First-principles data

According to r2SCAN on HSE06 geometries, In on Hf's site next to interstitial H in monoclinic HfO2 (space group P21/c) (charge +1, spin 1/2, about C1 symmetry, nucleus: Hf with 7 O at 2.05 to 2.27 Å, 2.11 Å from the atom with the most spin) (remark: the isotropic part lacks core polarization) has an isotropic ¹⁷⁷Hf hyperfine coupling a of -16.0 MHz and an axial ¹⁷⁷Hf hyperfine coupling b (A∥ = a + 2b) of -0.56 MHz.